Computed values

Compound; Method; CBO (MoSe2 − SnS2) [eV]
MoSe2/SnS2 heterobilayer; r2SCAN+rVV10 with HSE06 band edges; 1.063